Simulation summary

compound; case; functional; quadrupole coupling eQVzz/h of ³⁵Cl [MHz]; net spin on the atom (in its Voronoi cell) [electrons]
monoclinic O2Zr; Nb–Cl complex (Nb_Zr–Cl_O), charge 0, spin 1, on the O site with 3 Zr at a mean 2.09 Å, about C1 symmetry, nucleus: Cl with 1 Nb at 2.36 Å, 2 Zr at 2.44 to 2.62 Å and 3 O at 2.65 to 2.71 Å, part of the defect, 2.36 Å from the atom with the most spin; PBEsol on HSE06 geometries; 11.3; 0.057